## tetragonal Ti-W-Cu compound Ti$_2$WCu [P4/mmm, tetragonal], neutral vacancy on the W sublattice, 32 atoms per supercell
r2SCAN results
greatest distance moved by any host atom: 0.092 angstrom

## monoclinic Ca$_2$MoO$_5$ (calcium molybdenum oxide) [C2, monoclinic], substitutional Sr impurity at the Ca site, substitution level 1/8
PBEsol results
theoretical width of the largest electronic gap close to E$_F$: 2.952 eV
theoretical energy of the lowest unoccupied state relative to the highest occupied state: 2.952 eV